DFT results

According to hybrid DFT (HSE06), the C interstitial near the SiO2/4H-SiC(11-20) interface (in 4H-SiC at 0.7 Å from interface 2, charge-dependent bonding: 1 C + 3 Si (+2), 1 C + 3 Si (-2)) (remark: one site in one model; includes a wider rearrangement of the stack; the defect moves or rebonds away from this site; its depth differs with its charge; this method missed its lab check) has a (+1/0) charge transition level above the VBM of 4H-SiC of 1.07 eV, a +1/0 charge-transition level with respect to the 4H-SiC CBM, positive below it of 2.07 eV, a (+1/0) charge transition level above the VBM of amorphous SiO2 of 3.18 eV and a separation between the amorphous SiO2 conduction-band edge and the +1/0 trap level, EC − Et of 4.29 eV.